r2SCAN+rVV10 gives Sr3PdAs2 (Pnma, orthorhombic) a ρ of 5.22 g/cm^3, a ΔE vs. competing phases of 6 meV/atom and an atomisation energy per atom of 3.92 eV atom⁻¹.

G0W0 from r2SCAN gives HgGa2S2 (R-3m, rhombohedral) a calculated G₀W₀ gap of 2.39 eV.

DFT-HSE06 gives SiBr2Cl2 (C2/c, monoclinic) a calculated energy gap of 5.79 eV.

DFT-r2SCAN gives ThCd3 (P6_3/mmc, hexagonal) a heat of formation of -0.19 eV atom⁻¹.

DFT-r2SCAN gives Sc35InSb18P18 (P3m1, trigonal) a volume of 22.1 Å³ per atom.

DFT-r2SCAN predicts that the (210) surface of MnNiAs (Pnma) has a work function of 4.44 eV.

r2SCAN+rVV10 gives a (102) slab of Cu2AuAsTe4 (I-42m, tetragonal) a specific surface energy of 0.38 J m⁻².

DFT-HSE06 gives Ca4SiP4 (P-43n, cubic) a calculated energy gap of 1.93 eV.

DFT-r2SCAN gives a (103) slab of MgNiIr (Imma, orthorhombic) a specific surface energy of 1.95 J m⁻².

DFT-r2SCAN gives a (100) slab of ZrGe (P2_13, cubic) a specific surface energy of 0.64 J m⁻².

HSE06 with spin-orbit coupling gives BaInBi (P3m1, trigonal) a calculated energy gap of 0.28 eV.

r2SCAN+rVV10 gives RbSbS3 (P2_1, monoclinic) a net magnetization of 0.00 Bohr magnetons per atom.